First-principles data

[DFT (r2SCAN)] GdCuO2 (01-15) (R-3m), terminated by a half layer of Cu, with GdO2 beneath: magnetic moment within the atomic spheres of the uppermost Gd atoms = 6.82 Bohr magnetons
[DFT (r2SCAN)] UMn2Ge2 (103) (I4/mmm), Mn-terminated, with Ge beneath: magnetic moment within the atomic spheres of the uppermost Mn atoms = 3.93 Bohr magnetons, magnetic moment within the atomic spheres of the uppermost U atoms = 2.54 Bohr magnetons
[DFT (r2SCAN)] Y5Ir2O12 (001) (C2/m), terminated by a half layer of Ir, with 2 O beneath: magnetic moment within the atomic spheres of the uppermost Ir atoms = 1.12 Bohr magnetons
[DFT (r2SCAN)] CaNi2O3(O2) (Pmmn), (001) slab, terminated by 2 O, with Ca and O beneath: magnetic moment within the atomic spheres of the uppermost Ni atoms = 0.82 Bohr magnetons
[DFT (r2SCAN)] full-Heusler Co2MnSb (100), terminated by a half layer of MnSb, with 2 Co beneath: magnetic moment within the atomic spheres of the uppermost Mn atoms = 3.96 Bohr magnetons, magnetic moment within the atomic spheres of the uppermost Co atoms = 1.53 Bohr magnetons
[r2SCAN+U] beta-ferrous sulfate (100), terminated by a half layer of Fe, with 3 O beneath: magnetic moment within the atomic spheres of the uppermost Fe atoms = 3.28 Bohr magnetons
[DFT (r2SCAN)] MnRh5Al4 (110) (P4/mmm), MnRh5Al4-terminated, with MnRh5Al4 beneath: magnetic moment within the atomic spheres of the uppermost Rh atoms = 0.12 Bohr magnetons, magnetic moment within the atomic spheres of the uppermost Mn atoms = 4.19 Bohr magnetons
[DFT (r2SCAN)] MnP-type iron monophosphide (011) (Pnma), P-terminated, with Fe beneath: magnetic moment within the atomic spheres of the uppermost Fe atoms = 2.03 Bohr magnetons
[r2SCAN+rVV10] KCeSiS4 (011) (P2_1/m), KS-terminated, with S beneath: magnetic moment within the atomic spheres of the uppermost Ce atoms = 1.00 Bohr magnetons
[DFT (r2SCAN)] Rb3MnH5 (I4/mcm), (110) surface, ending in half a plane of Rb2H2 over Rb: magnetic moment within the atomic spheres of the uppermost Mn atoms = 3.41 Bohr magnetons
[DFT (r2SCAN)] trichromium silicide (111) (Pm-3n), terminated by a half layer of Cr, with Si beneath: magnetic moment within the atomic spheres of the uppermost Cr atoms = 3.22 Bohr magnetons
[r2SCAN+U] Ca2CoWO6 (001) (P2_1/c), terminated by a half layer of Ca2O2, with 2 O beneath: magnetic moment within the atomic spheres of the uppermost Co atoms = 2.52 Bohr magnetons
[r2SCAN+U] alpha-manganese sulfate (110), terminated by a half layer of Mn, with O beneath: magnetic moment within the atomic spheres of the uppermost Mn atoms = 4.04 Bohr magnetons
[DFT (r2SCAN)] UPtAl (10-10) (P-62m), U-terminated, with Pt beneath: magnetic moment within the atomic spheres of the uppermost U atoms = 2.63 Bohr magnetons
[DFT (r2SCAN)] MnIn2Zr2S6 (001) (C2/m), terminated by a half layer of In, with 3 S beneath: magnetic moment within the atomic spheres of the uppermost Mn atoms = 4.33 Bohr magnetons
[DFT (r2SCAN)] RuIrO4 (010) (Cmmm), O-terminated, with RuIrO2 beneath: magnetic moment within the atomic spheres of the uppermost Ru atoms = 0.46 Bohr magnetons